Q: What does TASK give for a germanium vacancy close to the Ge(001)/Al2O3 interface (7.6 Å inside the Ge from Ge/Al2O3 interface 1 (top (001) face of Ge), site with 4 bonds to Ge) (remark: one site in one model; a nearby site is lower; a lower state of another sort isn't counted; not converged with the cell's size; the same calculation in HSE06 missed its lab check)?
A: The disproportionation energy U_eff for 2 D^q → D^(q+1) + D^(q−1), q = -2 is 0.36 eV.

Task: estimate the rev-vdW-DF2 result for an adlayer of cod on Al/Cu-terminated θ-CuAl2(101) (1.41 nm² cell, cod: 1,5-cyclooctadiene) (remark: at best metastable in rev-vdW-DF2; a forced packing, past saturation).
Answer: work function Φ at 4.3 nm⁻² 4.08 eV and average net Bader charge on each adsorbate at 4.3 nm^-2 -1.01 e

Task: estimate the r2SCAN+rVV10 result for a surface Ti atom (bonded to 5 N, and to C of the adsorbate; 0.1 Å above the adsorbate-free surface's top heavy atom) beside the adsorbed product of the step ZnEt2 → ZnEt* + Et* on pristine TiN(100) (adsorbate coverage of 0.86 per nm²) (remark: the product may have lower forms).
Answer: minimum Ti–N bond length 2.10 Å, max. Ti-N bond distance 2.27 Å and length of the Ti-C bond to the adsorbed species 2.17 Å

Q: What does HSE06 ΔSCF on r2SCAN geometries give for a pair made of substitutional scandium on the silicon site and a carbon-site vacancy in 4H-silicon carbide (4H polytype, charge -1, on the C site with 4 Si at 1.88 to 1.90 Å and the Si site with 4 C at 1.88 to 1.89 Å, atom: Si with 3 C at 1.90 to 1.91 Å, 1.9 Å from the defect) (remark: such values missed their lab check; the ground state's spin is unsure; the frozen core may make Si's shifts 10 to 20% too large)?
A: The ΔE_B(Si 2p) relative to the same site in the perfect lattice is -1.50 eV and the Si 2p core-level shift with respect to the site-averaged pristine bulk value is -1.48 eV.

Q: What does RPBE on rescaled r2SCAN geometries give for a free-standing wire, 0.82 nm across and running along [0001], of vanadium disilicide [P6_222] (27 atoms per unit cell, composition V9Si18) (remark: not checked against measurements)?
A: The energy per atom relative to the bulk crystal at 0 K is 0.760 eV/atom and the excess energy per unit nominal surface area at 0 K is 1.96 J m-2.

Q: What does hybrid DFT (HSE06) give for a pair made of substitutional beryllium on the boron site and a nitrogen-site vacancy in cubic boron nitride (charge +1, spin 1/2, about C3v symmetry, nucleus: Be with 3 N at 1.60 Å, part of the defect, 2.85 Å from the atom with the most spin)?
A: The ⁹Be hyperfine eigenvalue with the smallest magnitude is -0.48 MHz, the principal ⁹Be hyperfine coupling of middle magnitude is -0.48 MHz and the largest in absolute value of the three ⁹Be principal hyperfine couplings is -5.32 MHz.

Task: estimate the DD-r2SCAN result for substitutional platinum on the aluminum site in alpha-aluminium oxide [R-3c] (net spin moment: 0 μB for charge +1, 1 μB for charge 0) (remark: from an extrapolated curve; such barriers missed their lab check, and real ones can be far lower).
Answer: E_b,n (classical, CC diagram, q = +1 before capture) 1.87 eV

Q: What does ωB97M-V//r2SCAN+rVV10 give for BCl3 adsorbed on GaN(0001), with H on three in four of the top Ga atoms (coverage 0.95 per nm², intact) (remark: not checked against measurements; the slab has an unscreened polarization field; a bond of the surface opens)?
A: The adsorption energy E_ads (negative = exothermic) is -1.80 eV.

Task: estimate the r2SCAN+rVV10 result for a C atom (in C2H6In; bonded to 3 H and In; one of 2 alike) of the adsorbed product of the step InMe3 → InMe2* + Me* on bare Cu(111) surface (adsorbate coverage of 1.14 per nm²) (remark: the product may have lower forms).
Answer: C-H bond distance 1.09 Å, C-In bond distance 2.18 Å and Δz above the uppermost heavy atom of the adsorbate-free surface 3.4 Å

Task: estimate the rev-vdW-DF2 result for CH3CH2I* → CH3CHI* + H* on Ru(0001) precovered with 2.0 CH2CHCHCH2/nm² (1.02 nm² surface supercell) (remark: this method missed its lab check on clean surfaces' barriers; only an estimate, as no saddle converged; the clean surface's value is doubtful; further bonds break past the saddle; the top lies below the separated reactants or products).
Answer: change in apparent activation energy relative to the clean surface, both measured from the gas phase 0.66 eV

Task: estimate the optB88-vdW//rev-vdW-DF2 result for C2H5* on CH2CHCH2-precovered Ir(111), 2.9 CH2CHCH2 nm⁻² (1.03 nm² surface supercell) (remark: the same calculation in rev-vdW-DF2 missed its lab check on clean surfaces).
Answer: formation energy (reference species: CH4(g), H2(g)) 0.96 eV and ΔE_ads relative to the clean surface (positive = weaker adsorption) 0.21 eV

Task: estimate the DFT (r2SCAN) result for an O atom (bonded to 2 In, 1 Ga and 1 Zn; 3.06 Å from the defect) at an O vacancy holding one H (charge -1; as H on metal; the missing O was bonded to 1 In, 2 Ga and 1 Zn; nearest metals Ga at 1.8 Å, Ga at 2.2 Å, In at 2.5 Å, Ga at 3.0 Å and Zn at 3.2 Å) in amorphous In-Ga-Zn oxide (In:Ga:Zn = 3:2:1) (remark: such values missed their lab check; a learned potential made the glass; it may ionize in a larger cell; metals trap two of the electrons, and in HSE06 such forms are almost never as stable as charge +1; includes a lasting rearrangement of the glass).
Answer: oxygen-17 quadrupolar coupling C_Q 3.14 MHz and electric field gradient asymmetry parameter 0.77

Task: estimate the ωB97M-V//ωB97X-D3(BJ) result for the reactant complex of the gas-phase abstraction Rh(EtCp)(CO)2 + OH → Rh(cyclo[C(CH2CH2)CHCHCHCH])(CO)2 + H2O (doublet) (remark: not checked against measurements).
Answer: ΔH(298 K) relative to separated reactants -73.7 kJ/mol

Q: What does binary-encounter-Bethe (BEB) theory on G0W0 levels//ωB97X-D3(BJ) give for gaseous SnCl(OMe) (name: chloro(methoxo)tin) (remark: not checked against measurements)?
A: The Maxwellian electron-impact ionization rate coefficient at T_e = 2 eV is 3.5e-16 m³/s, the Maxwellian electron-impact ionization rate coefficient at T_e = 3 eV is 2.9e-15 m³/s, the Maxwellian electron-impact ionization rate coefficient at T_e = 5 eV is 1.9e-14 m³/s and the Maxwellian electron-impact ionization rate coefficient at T_e = 10 eV is 9.4e-14 m³/s.

Q: What does DD-r2SCAN give for a pair made of substitutional copper on the zinc site and substitutional sulfur on the oxygen site in zinc(II) oxide (charge-state-specific ground-state geometry) (remark: not checked against measurements)?
A: The lowest of the three principal elastic dipole components, charge +2, Fermi level pinned to the VBM (positive = lattice dilation) is 15.3 eV, the intermediate principal value of the elastic dipole tensor (positive = expansive) for charge state +2, Fermi level at the VBM is 23.0 eV and the maximum eigenvalue of the elastic dipole tensor P_ij for q = +2 and E_F = E_VBM (positive = expansive) is 24.8 eV.

Task: estimate the PBEsol with a finer k-mesh on r2SCAN+rVV10 geometries result for the W/o-HfO2/W stack in short circuit ((001)-oriented Pca2_1 film, (110)-oriented metal) (8 cation planes thick, bcc W strained to fit the film, abrupt single-domain model, polarization counted from cubic fluorite, with 1/2 O removed for each outermost cation at its top interface, polarized toward the top interface) (remark: not checked against measurements; includes any change in the interface's reconstruction).
Answer: uncorrected oxygen removal energy at the stoichiometric interface with respect to O2 at 0 K 4.55 eV per O removed